First-principles data

We ran PET-OMAD-S (machine-learned potential) on monoclinic Al₃InN₃Sb in Pm, monoclinic (remark: without LO-TO splitting) and found that its top zone-centre optical mode is 750 cm-1.
When tetragonal BiLiOSe in P4/nmm, tetragonal (-2.25% biaxial strain in the (001) plane, other dimensions held) is calculated with SevenNet-l3i5+D3(BJ) (machine-learned potential), the strain energy per atom is 11.98 meV per atom and the average in-plane stress (σxx + σyy)/2 (tensile > 0) is -5.125 GPa.
We ran r2SCAN on rhombohedral CsI₆LaNa₂ in R3, rhombohedral (remark: without LO-TO splitting) and found that its top zone-centre optical mode is 150 cm-1.
We ran PBEsol on trigonal CdHg₅S₂Te₄ in P3m1, trigonal (remark: without LO-TO splitting) and found that its top zone-centre optical mode is 256 cm-1.
We ran HSE06 on trigonal CGe₆Sn in P3m1, trigonal (+1.5% uniaxial strain along [0001]) and found that its V/N is 22 Å3/atom.
We ran DD-RSH-CAM on InAsO4 in I41/amd and found that its calculated band gap is 5.2 eV.
We ran PBEsol on trigonal LaY in P-3m1, trigonal and found that its incompressibility is 34 GPa.
When orthorhombic Al₂In₂NP₃ in Amm2, orthorhombic (-4.5% biaxial strain in the (001) plane) is calculated with MACE-MPA-0+D3(BJ) (machine-learned potential), the V/N is 19 Å3/atom.
When monoclinic BrCl₃CsI₂RbSn in C2, monoclinic is calculated with PBEsol, the polycrystalline transverse sound velocity is 1.009 km s⁻¹ and the θD from the mean sound velocity is 102.6 K.
When Ni5PTe2 in I4/mmm (on the lattice of Ni5AsTe2) is calculated with r²SCAN+rVV10, the lowest zone-centre optic mode frequency (negative when imaginary) is 82.43 cm-1.
We ran GFN1-xTB (tight binding) on SiGe in P-6m2 (+1% biaxial strain in the (0001) plane) and found that its V/N is 24 Å3/atom.
We ran r2SCAN on CaZr2Ir2 in I4/mmm (+1.5% biaxial strain in the (001) plane) and found that its D(E) averaged from about 0.2 eV below to about 0.2 eV above EF is 0.738 states/eV per atom, its strain energy per atom is 4.807 meV per atom and its average in-plane stress (σxx + σyy)/2 (tensile > 0) is 2.232 GPa.
We ran PET-OMat-S+D3(BJ) (machine-learned potential) on 2H-Se₂W (+0.75% biaxial strain in the (0001) plane) and found that its lowest zone-centre optic mode frequency (negative when imaginary) is 22.22 cm-1.
We ran r²SCANh on RbAg2RhF6 in R-3 (+0.8% biaxial strain in the (11-20) plane) and found that its calculated Eg (direct) is 3.420 eV.
We ran r²SCAN-L on orthorhombic Hg₃MgS₃Te in Pmn2₁, orthorhombic (on the lattice of CdHg3S3Te) and found that its calculated band gap is 0.5 eV.
We ran r²SCAN+rVV10 on orthorhombic ordered SnS₀.₅Te₀.₅ in Pmn2₁, orthorhombic and found that its calculated band gap is 0.6 eV.
When Sb4Se4Br3Cl in Cm is calculated with r²SCAN+D3(BJ), the direction-averaged hole mass mh (harmonic mean) is 0.851 m_e, the frequency of the highest optical mode at Γ in the computed cell is 225.8 cm-1 and the ΔE_mix vs. P63mc SbSeCl and P63mc SbSeBr is 0.854 meV per atom.
When hexagonal Au₃Ni₂Ti₃ in P-62m, hexagonal is calculated with MACE-MPA-0 (machine-learned potential) (remark: without LO-TO splitting), the top zone-centre optical mode is 212 cm-1.
We ran PBEsol on tetragonal BiGaGe₂ in I-42d, tetragonal and found that its incompressibility is 51 GPa.
We ran BEEF-vdW on VTe2 in R3m and found that its largest atomic spin magnetic moment is 1.073 μB.
When monoclinic BiCd₂ClI₂Mg in Pm, monoclinic is calculated with PBEsol, the V/N is 38 Å3/atom.
When tetragonal BeCN₂ in I-4m2, tetragonal is calculated with PET-OMat-S (machine-learned potential), the G_VRH is 37.51 GPa, the VRH-averaged elastic modulus E is 101.7 GPa, the C11 is 203.4 GPa, the C12 is 5.71 GPa, the C13 is 80.98 GPa and the C33 is 450.4 GPa.
When tetragonal ordered ZnIn₀.₅Ga₀.₅ in P4/mmm, tetragonal is calculated with LDA (remark: doubtful), the ⟨vF⟩ is 11.34 10⁵ m/s.
We ran PET-OMat-S (machine-learned potential) on trigonal As₂K₃Na₂Rb in P3m1, trigonal (-2% uniaxial strain along [11-20]) (remark: without LO-TO splitting) and found that its top zone-centre optical mode is 164 cm-1.